Simulation summary

r2SCAN on HSE06 geometries gives N on O's site in monoclinic HfO2 (P21/c) (charge 0, spin 1/2, on the O site with 3 Hf at a mean 2.08 Å, about C1 symmetry, nucleus: O with 3 Hf at 2.05 to 2.13 Å, 2.79 Å from the atom with the most spin) (remark: this charge is never the stable one) an oxygen-17 quadrupole coupling constant (QCC) of -0.45 MHz and a net unpaired spin inside the atomic Voronoi polyhedron of 0.031 electrons. r2SCAN on HSE06 geometries predicts that interstitial O next to interstitial O in α-Al2O3 (R-3c) (charge +2, spin 1, about C1 symmetry, nucleus: O with 4 Al at 1.87 to 1.99 Å, 2.41 Å from the atom with the most spin) has an oxygen-17 quadrupole coupling constant (QCC) of 1.59 MHz and a net unpaired spin inside the atomic Voronoi polyhedron of 0.078 electrons. r2SCAN on HSE06 geometries gives Ag on Si's site in α-quartz SiO2 (P3221) (charge -2, spin 1/2, about C2 symmetry, nucleus: O with 2 Si at 1.59 to 1.64 Å, 4.67 Å from the atom with the most spin, mean of 2 alike) an oxygen-17 quadrupole coupling constant (QCC) of -5.02 MHz and a net unpaired spin inside the atomic Voronoi polyhedron of 0.004 electrons.